DFT results

crystal, symmetry, case, functional, remark, result
tetragonal CuTaMg2, I4/mmm, -, PET-OMat-S (machine-learned potential), -, lowest optical phonon at the zone centre (negative if imaginary) 85.34 cm⁻¹
orthorhombic ThCa2S4, Cmmm, -3% uniaxial strain along [001], r²SCAN, -, static dielectric constant 10.9
monoclinic Sc3SbGa4O12, P2, -, PBEsol, -, transverse speed of sound in a polycrystal 3.266 km/s; elastic Debye temperature 475.0 K
cubic Al2La6O, Fm-3m, -0.75% uniaxial strain along [110], PBEsol, without LO-TO splitting, highest zone-center phonon 283 cm⁻¹